Q: What does r2SCAN+rVV10 give for t-Hf0.5Zr0.5O2:Al (P42/nmc) with 12.5% Al on the cation sublattice and 3.12% charge-compensating V_O on the O sublattice (stress-free, one quasi-random Hf14Zr14Al4O62 cell) (remark: the tetragonal cell is distorted, and is tetragonal only on average)?
A: The effective coordination number of Al is 4.3, the mean bond length of Al is 1.828 Å, the effective coordination number of Hf is 6.5, the mean bond length of Hf is 2.123 Å, the effective coordination number of Zr is 6.8 and the mean bond length of Zr is 2.149 Å.

Q: What does rev-vdW-DF2 with spin-orbit coupling give for a stack of MoSe2, MoSe2 and WSe2 (bottom to top) in AbA BcB AbA stacking (sites lettered from the bottom, anions in capitals, strained to a common lattice) (remark: not checked against measurements)?
A: The valence band maximum relative to the vacuum above (at K) is -5.090 eV, the share of the valence band maximum on layer 1 from the bottom is 0.00 %, the share of the valence band maximum on layer 2 from the bottom is 0.00 %, the share of the valence band maximum on layer 3 from the bottom is 100 %, the conduction band minimum relative to the vacuum above (at 0.56 of the way from Γ to K) is -4.151 eV and the share of the conduction band minimum on layer 1 from the bottom is 41 %.

Task: estimate the r2SCAN result for an H atom (neighbours Zn at 1.81 Å (which has 4 O), Zn at 1.88 Å (4 O); nearest O at 2.45 and 2.47 Å) with the most spin in its sphere at interstitial H (charge 0; as H on metal; nearest metals Zn at 1.8 Å, Zn at 1.9 Å, In at 2.5 Å, Ga at 2.8 Å and Zn at 3.4 Å) in amorphous InGaZnO4 (cooled at 3 K/ps) (remark: a learned potential made the glass; the structure isn't a minimum in HSE06; this form is never the stable one in HSE06).
Answer: isotropic ¹H hyperfine coupling 831 MHz, principal ¹H hyperfine value (smallest in size) 829 MHz, principal ¹H hyperfine value (middle in size) 831 MHz and principal ¹H hyperfine value (largest in size) 833 MHz

Task: estimate the optB88-vdW//rev-vdW-DF2 result for atomic I adsorbed on Si-terminated Mo3Si(110) (remark: the same calculation in rev-vdW-DF2 missed its lab check).
Answer: adsorption energy (negative if bound) -2.55 eV and formation energy (against HI(g) and H2(g)) -1.47 eV

Task: estimate the scalar-relativistic ωB97M-V result for the silicon–chlorine neutral-atom pair in isolation (lowest electronic state found, relative to the separate atoms) (remark: not checked against measurements).
Answer: interaction energy (1.5 Å apart) 2.532 eV, interaction energy (1.6 Å apart) -0.603 eV and interaction energy (1.8 Å apart) -3.635 eV

Q: What does r2SCAN+rVV10 give for t-ZrO2:Mg (P42/nmc) with 6.25% Mg on the cation sublattice and 3.12% charge-compensating V_O on the O sublattice (clamped to the polar phase's (001) plane at +2% biaxial strain, in its own lowest orientation, one quasi-random Zr30Mg2O62 cell) (remark: not checked against measurements; the tetragonal cell is distorted, and is tetragonal only on average; the cell is held, and may deform if free)?
A: The mean optical permittivity is 4.88.

Task: estimate the scalar-relativistic Hartree-Fock result for the bromine–mercury neutral-atom pair in isolation (lowest electronic state found, classical scattering by the repulsive part of the potential, by centre-of-mass energy) (remark: not checked against measurements).
Answer: momentum-transfer cross section (at 100 eV) 5.15 Å², momentum-transfer cross section (at 300 eV) 3.33 Å², momentum-transfer cross section (at 1000 eV) 1.91 Å² and momentum-transfer cross section (at 3000 eV) 1.04 Å²

Task: estimate the HSE06 ΔSCF on r2SCAN+rVV10 geometries result for a Cl atom (in ClF2; bonded to 2 F, and to O of the surface) of reacted ClF3 (split into ClF2HO (with OH from the slab, with no bond to the surface) and F (on Si)) on hydroxylated α-cristobalite SiO2(101) (single silanols, 4.9 OH/nm²) (coverage 0.61 per nm²) (remark: its lab check passed, but had no case like this; other products may be lower; less sure, as electrons probably drifted into a level that the hole pulls down).
Answer: core-level Cl 2p3/2 binding energy (from the vacuum level of the adsorbate-free surface, calibrated to one measured line) 210.82 eV

Q: What does PBEsol ΔSCF on r2SCAN+rVV10 geometries give for a C atom (in CH3Al; bonded to 3 H and Al) of reacted AlMe3 (split into CH3Al (on O) and 2 × CH3 (on Al)) on clean α-Al2O3(0001) surface (coverage 0.73 per nm²) (remark: not checked against measurements; other products may be lower)?
A: The core-level C 1s binding-energy shift (relative to C bonded to 3 H and Al in gaseous AlMe3) is -1.26 eV.

Task: estimate the harmonic transition-state theory on r2SCAN+rVV10//rev-vdW-DF2 result for the reaction cyclo[CH(SiI)CHCHCHCH]* → (Cp)* + SiI* on Co/Si-terminated CoSi(100) (remark: the same calculation in rev-vdW-DF2 missed its lab check on barriers; the slab's lower magnetic state isn't used).
Answer: log10 of the forward rate constant in s⁻¹ (200 °C) 3.4, log10 of the forward rate constant in s⁻¹ (300 °C) 5.3, log10 of the forward rate constant in s⁻¹ (400 °C) 6.7 and log10 of the backward rate constant in s⁻¹ (300 °C, per site at unit coverages) 6.3

Task: estimate the PBEsol ΔSCF on r2SCAN+rVV10 geometries result for a surface Mo atom (bonded to O and 10 Mo, and to C of the adsorbate; 1.1 Å below the adsorbate-free surface's top heavy atom) beside intact adsorbed benzaldehyde on Mo(110)-(2×1) with 0.5 ML of O in threefold hollow sites (coverage 0.89 per nm²) (remark: its lab check passed, but had no case like this).
Answer: core-level Mo 3d5/2 binding energy (from the Fermi level, calibrated to one measured line) 227.82 eV and core-level Mo 3d5/2 binding-energy shift (relative to the substrate's own line) -0.07 eV

Q: What does transition-state theory on rev-vdW-DF2//r2SCAN+rVV10 give for the reaction NH2* + BuSH → SBu* + NH3 (BuSH = butanethiol) on amorphous Si3N4 film surface with NH2 and NH site densities of 4.3 and 4.3 nm⁻², respectively (1.16 nm² cell, gas at 10 Pa) (remark: this method missed its lab check on sticking probabilities; its edge-sharing tetrahedra may be unusually reactive; one patch of a glass that a learned potential made; the slab has a lower form)?
A: The Arrhenius activation energy of the reaction from the adsorbed state (250 °C) is 1.02 eV, the log10 of the rate constant of the reaction from the adsorbed state in s⁻¹ (250 °C) is 1.7, the log10 of the reverse rate constant in s⁻¹ (250 °C) is 1.5 and the log10 of the reaction probability per collision (250 °C) is -9.8.

Q: What does HSE06 on r2SCAN+rVV10 geometries give for α-PbO2-type TiO2 with 2 La for Ti and 1 Mo for Ti in 8 formula units (lowest arrangement found, stress-free, space group P1) (remark: not checked against measurements; the α-PbO2-type cell is partly reconstructed; the α-PbO2-type cell's phonons weren't tested)?
A: The computed band gap is 3.62 eV.

Task: estimate the rev-vdW-DF2 result for Al(Me-amd) adsorbed on Ir(111) (Me-amd: N,N'-dimethylacetamidinate) (remark: this method missed its lab check).
Answer: formation energy (against Al(s), CH4(g), NH3(g) and H2(g)) 1.02 eV

Task: estimate the HSE06 ΔSCF on r2SCAN+rVV10 geometries result for a Cl atom (bonded to Si, and to Mg of the surface) of intact adsorbed SiMe3Cl on bare MgO(100) surface (coverage 0.71 per nm²) (remark: its lab check passed, but had no case like this; at best metastable, as a reacted form is lower).
Answer: core-level Cl 2p3/2 binding energy (from the vacuum level of the adsorbate-free surface, calibrated to one measured line) 204.83 eV

Q: What does scalar-relativistic CCSD(T) give for an isolated pair of neutral Ti and Xe atoms (lowest electronic state found, classical scattering by the repulsive part of the potential, by centre-of-mass energy) (remark: not checked against measurements; less sure, as one determinant describes the pair poorly)?
A: The momentum-transfer cross section (at 100 eV) is 5.01 Å², the momentum-transfer cross section (at 300 eV) is 2.99 Å², the momentum-transfer cross section (at 1000 eV) is 1.50 Å² and the momentum-transfer cross section (at 3000 eV) is 0.764 Å².